Computed values

compound & system & functional & remark & result \\
\hline
OH-terminated α-cristobalite SiO$_{2}$(101), 4.9 single SiOH/nm² & reaction O-Hf(C5H5)(NMe2)2* + H2S → O-Hf(C5H5)(NMe2)(SH)* + HNMe2 (co-reactant's ligand exchange; following O-H* + HfCp(NMe2)3 → O-Hf(C5H5)(NMe2)2* + HNMe2; the grafted Hf is bonded to one O of the surface), 1.63 nm² cell & HSE06-D3(BJ)//r2SCAN+rVV10 & not checked against measurements & ΔE$_{ads}$ before reaction (negative if bound) -0.50 eV; overall reaction energy, from separated reactants to separated products -0.32 eV; reaction energy at the most stable site found, from separated reactants to separated products -0.52 eV; reaction energy from separated reactants to adsorbed products, before desorption -0.69 eV; desorption energy of the gaseous product 0.37 eV \\
gas-phase reaction SeH(OMe) → SeH2 + HCHO & - & PBE0-D3(BJ)//ωB97M-V & not checked against measurements & ΔH‡ (298 K), one step 244.7 kJ mol⁻¹ \\
gas-phase dissociation SnCl(NMe2)⁻ → Sn(NMe2) + Cl⁻ & - & ωB97M-V//ωB97X-D3(BJ) & not checked against measurements & dissociation energy at 0 K 1.43 eV \\
H interstitial in amorphous In-Ga-O (In:Ga = 1:5) & 180-atom sample no. 8 & HISS + transition-state theory with r2SCAN prefactors & a learned potential made the glass; the activation energy is too high, to judge by measurements & activation energy for defect diffusion (charge +1, 100–400 °C) 1.27 eV; log10 of the diffusion prefactor in cm²/s (charge +1, 100 to 400 °C) -0.4 \\
V_O + F near the interface of a-Al$_{2}$O$_{3}$ on a-InGaZnO$_{4}$ & 5.1 Å into the amorphous Al2O3 from interface 1 & r2SCAN meta-GGA & one site in one model; shallow levels aren't counted & stable charge state across the a-InGaZnO$_{4}$ band gap 1 e \\
bare (001) face of TiSi$_{2}$ in the C54 structure (Strukturbericht notation) & MoCl5 adsorbed on a full inhibitor layer of acetic acid (bound by AcOH → C2H3O2* + H*; 3.2 per nm²), 1.57 nm² cell & rev-vdW-DF2//r2SCAN+rVV10 & not checked against measurements; includes a rearrangement of the surface; the slab has a lower form & molecular adsorption energy (negative if bound) -1.58 eV \\
bare Pt(111) & tricarbonyl(trimethylenemethane)ruthenium adsorbed on a full inhibitor layer of bis(dimethylamino)dimethylsilane (bound by SiMe2(NMe2)2 → SiC6H17N2* + ½ H2; 1.2 per nm²), less one molecule per cell,, 1.67 nm² cell & r2SCAN+rVV10 & - & d(Ru_ads–Pt_surf), shortest 2.57 Å; d(C_ads–Pt_surf), shortest 2.01 Å; elevation of the precursor's Ru above the highest non-hydrogen atom of the undisturbed layer -2.8 Å; Q$_{Bader}$(adsorbate) -0.09 e \\
HfO$_{2}$ on SiO$_{2}$/Si(001) & Si atom (bonded to 4 O at 1.62 to 1.64 Å; 1.8 Å into the amorphous SiO2 from the Si/SiO2 interface at the channel's upper face) in a stack & HSE06 ΔSCF & atoms' shifts narrowly missed their lab check; one small model of the interface; the frozen core made Si's shifts 12% too large in test molecules; includes this model's interface dipole & core-level shift (CLS) of Si 2p from its mean binding energy at interior sites of the silicon layer 3.71 eV \\